Computed values

r2SCAN run on AuCu2In2PdZr2 (P-4m2, #115) finished: ab-plane electron-phonon resistivity at 300 K = 20.40 micro-ohm cm, phonon contribution to the c-axis resistivity at 300 K = 21.89 micro-ohm cm, electron-phonon coupling constant λ = 0.258, average distance an electron travels between collisions at 300 K = 10.72 nm